crystal  space group  functional  result
InGa2Al3Sb6  P3m1  LDA  theoretical band gap 0.0 eV
TiTaCu  P4/nmm  EAM (force field)  shear modulus (Hill average) 39.94 GPa; Young's modulus (Hill average) 106.5 GPa; elastic constant C11 119.6 GPa; elastic constant C12 93.77 GPa; elastic constant C13 97.36 GPa; elastic constant C33 152.6 GPa